r2SCANh predicts that wurtzite-derived Zn2PN3 has a net spin moment of 0.0 Bohr magnetons per atom.

DFT-r2SCAN predicts that Cd3Sn (111) (Pm-3m) has a WF of 4.0 eV.